Calculated properties

HSE06@PBE predicts that Ga3Al3NP5 [Pmm2, orthorhombic] has a calculated minimum direct band gap of 1.869 eV.

PW91 predicts that NbZrTa2Si8 [Amm2, orthorhombic] (remark: doubtful: it includes the strain energy of another functional's geometry) has a formation energy per atom of -0.36 eV/atom.